PBEsol run on MgZrO3 [Amm2] finished: energy of formation = -2.8 eV per atom
mBEEF run on Sc4CoPt2Pd [R-3m] finished: density of states within about 0.2 eV of the Fermi level = 0.579 states/eV per atom
PBEsol run on BaNiO2 [Cmcm] (remark: doubtful) finished: hole mass (harmonic mean over directions) = 1.106 m_e
PET-OMat-S (machine-learned potential) run on Fe3Al2 [Fdd2], -1.6% biaxial strain parallel to (010) finished: energy relative to the unstrained cell = 5.948 meV/atom, mean in-plane stress, positive in tension = -4.806 GPa
HSE06 run on CdZn4S2Se3 [R3m], -2.4% biaxial strain parallel to (0001) finished: strain normal to the (0001) plane = 1.635 %
r²SCAN run on Ga4NAs3 [Cm], +2.25% shear strain between [010] and [100] finished: mean distance to the nearest neighbour = 2.205 Å, shortest distance from N to its first shell of neighbours = 1.969 Å, longest distance from N to its first shell of neighbours = 2.196 Å
r2SCAN+rVV10 run on IrZrTe4 [P2/m] finished: elastic Debye temperature = 143.6 K
PET-OMat-S (machine-learned potential) run on IrIn4 [Im-3m] finished: volume = 25 Å³ per atom
PBEsol run on La5CSe4 [I4] (remark: without LO-TO splitting) finished: top optical phonon = 287 cm⁻¹
PBEsol run on BaSr4SnS6 [C2/m] finished: median energy of the optical transitions = 4.979 eV
EAM (force field) run on MgZr2Pt9 [P4/mmm] finished: volume = 17 Å³ per atom
MACE-MPA-0 (machine-learned potential) run on HfZrSnO6 [I4mm] finished: bulk modulus = 236 GPa
PBEsol run on LiLa2AuO2Te2 [P-4m2], cell parameters taken from LiLa2AuO2Se2 finished: elastic constant C13 = 87.92 GPa, elastic constant C33 = 113.9 GPa, elastic constant C44 = 38.60 GPa, Poisson's ratio (Hill average) = 0.334, longitudinal speed of sound in a polycrystal = 4.370 km/s, transverse speed of sound in a polycrystal = 2.180 km/s
optB86b-vdW run on CsCl-type PuSe finished: spin polarisation near the Fermi level = 91.54 %, largest spin moment on one atom = 5.621 μB
HSE06 run on ZrIrSi [Pnma] finished: volume = 16 Å³ per atom
r²SCAN run on La2CuAu3Sn4 [P-4m2], (110) plane strained biaxially by +1.6%, remaining dimensions unchanged finished: density of states within about 0.2 eV of the Fermi level = 0.373 states/eV per atom, energy relative to the unstrained cell = 6.782 meV/atom, mean in-plane stress, positive in tension = 2.866 GPa